Calculated properties

interstitial O near the interface of Al2SiO5 on GaN(0001), 5.4 Å into the GaN from interface 2, the N face, (000-1), of GaN against Al2SiO5, bonded to 4 Ga at charge +2, bonded to 3 Ga at charge -2 / r²SCAN (remark: one site in one model; includes a wider rearrangement of the stack; the defect moves or rebonds away from this site; the same calculation in HSE06 missed its lab check) / +2/+1 CTL relative to the GaN VBM 0.97 eV / +1/0 CTL relative to the GaN VBM 1.08 eV
bare GaN(10-10), C atom (bonded to H, N and 2 C; one of 2 alike) of intact adsorbed SiH3(NiPr2), coverage 1.01 per nm² / PBEsol ΔSCF on r2SCAN+rVV10 geometries (remark: its lab check passed, but had no case like this; at best metastable, as a reacted form is lower) / binding energy E_b of the carbon 1s level with respect to the vacuum level of the surface without adsorbates (calibrated to one measured line) 291.33 eV
Si₂Cl₆ adsorbed on the Si-terminated Mo₃Si(110) surface precovered with 8.9 Si atoms/nm², 1.35 nm² surface supercell / RPBE//rev-vdW-DF2 (remark: the same calculation in rev-vdW-DF2 missed its lab check on clean surfaces; it binds differently on the clean surface) / coverage-induced change in adsorption energy from the clean surface (positive if weaker) -0.51 eV
alpha-quartz germania, phosphorus-vacancy pair (P_Ge–V_Ge), net charge -1 e / r²SCAN (remark: such values missed their lab check) / Ge 2p XPS binding energy shift from the pristine host (initial-state approximation, one atom 3.2 Å away from the defect center) -0.23 eV / O 1s XPS binding energy shift from the pristine host (initial-state approximation, one atom 3.4 Å away from the defect center) -0.64 eV / Ge 2p XPS binding energy shift from the pristine host (initial-state approximation, one atom 3.5 Å away from the defect center) -0.82 eV / O 1s XPS binding energy shift from the pristine host (initial-state approximation, one atom 3.6 Å away from the defect center) -0.54 eV / O 1s XPS binding energy shift from the pristine host (initial-state approximation, one atom 3.8 Å away from the defect center) -0.20 eV / O 1s XPS binding energy shift from the pristine host (initial-state approximation, one atom 3.9 Å away from the defect center) -0.46 eV
bare Cu(111), surface Cu atom (bonded to 9 Cu, and to Zn of the adsorbate; level with the adsorbate-free surface's top heavy atom; one of 3 alike) beside the adsorbed product of the step ZnEt* → Zn* + Et* (earlier: ZnEt2 dissociates at its bond to Et), coverage 1.14 per nm² / r2SCAN+rVV10 (remark: the product may have lower forms) / shortest Cu-Cu bond distance 2.48 Å / longest Cu–Cu bond length 2.57 Å / surface–adsorbate Cu–Zn bond length 2.43 Å
amorphous multicomponent oxide with In, Ga and Zn cations in a mole ratio of 1:4:1, O atom (bonded to 3 Ga; 3.44 Å from the defect) at interstitial H (charge -1; as H on metal; nearest metals Zn at 1.7 Å, Zn at 1.7 Å, Ga at 2.6 Å, Ga at 3.1 Å and In at 3.3 Å) / r²SCAN (remark: such values missed their lab check; a learned potential made the glass; usually not the lowest form at this charge) / C_Q(¹⁷O) 6.17 MHz / asymmetry parameter η of the electric field gradient tensor 0.28
polar orthorhombic (Pca21) ZrO2 with Er on 6.25% of the cation sites and compensating vacancies on 1.56% of the O sites, (111) film at +2% biaxial strain, one quasi-random Zr30Er2O63 cell, uniform polarization reversal through the tetragonal structure / r2SCAN+rVV10 (remark: 4f levels left out) / V_TS per cation 34.79 Å^3 / theoretical E_g (at the transition state) 4.1 eV
a-Si:H with C_H = 10 at.% (simulation cell: H₁₂Si₁₀₈), reaction Si-H + NH3 → Si-NH2 + H2 of one molecule with one Si-H bond, at one representative 1.5 Å bond, attacked Si with bond lengths Si–H 1.50 Å and Si–Si 2.30, 2.32 and 2.32 Å, leaving H bonded to 1 Si / r2SCAN+rVV10 (remark: barely checked against measurements; a learned potential made the glass; some cells of the glass have a lower form; probably about 0.2 eV too low, to judge by coupled cluster on molecules; the highest of 2 saddles) / ΔE‡ (relative to the separated gas molecule and glass) 1.05 eV
formation of VO(SiClF₂)Cl₂ from VOCl₃ and SiF₂ via gas-phase insertion / ωB97X-D3(BJ) / V–Cl bond distance (reacting bond, first reactant) 2.12 Å / BO_Mayer(V–Cl) of the reacting bond in reactant 1 1.12 / atomic charge of V in the first reactant from Hirshfeld population analysis 0.45 e
low quartz (silica), carbon-lithium pair (C_O–Liᵢ), net spin moment: 2 μB for charge +1, 1 μB for charge 0, metastable defect configuration for charge +1 / HISS (remark: the pair isn't bound at some charges; this method missed its lab check) / trap level E_t − E_v (0/+1) 2.44 eV / trap depth E_c − E_t (0/+1) 6.54 eV
corundum (aluminum oxide), lanthanum-zinc pair (La_Al–Zn_Al), ground-state configuration in each charge state / r²SCAN (remark: the supercell may bias an open shell's anisotropy; not checked against measurements) / minimum principal component of the elastic dipole tensor for q = 0 (positive = expansive) 25.3 eV / middle principal value of the elastic dipole tensor P_ij at q = 0 (positive = expands the crystal) 37.2 eV / largest principal value of the elastic dipole tensor in charge state 0 (positive for lattice expansion) 44.5 eV
clean (-111) facet of monoclinic HfO₂, reaction CCTBA → CO* + C11H10Co2O5* (dissociative adsorption), surface cell area 1.31 nm² / r2SCAN+rVV10 (remark: a more strongly bound state lies off this path) / change in activation energy on including ZPE, with the adsorbed state as the initial state -0.11 eV / change in zero-point energy on adsorption, before reaction 0.01 eV